DFT results

- ordered RuGe0.25Si0.75 (space group #146): LDA atomic volume 13 Å^3/atom
- ordered AlAs0.5Sb0.5 (space group #115): r2SCAN Hill-averaged shear modulus G_H 37.87 GPa, Hill-averaged Young's modulus 94.96 GPa, elastic stiffness constant C11 122.0 GPa, elastic stiffness constant C12 24.20 GPa, elastic stiffness constant C13 46.71 GPa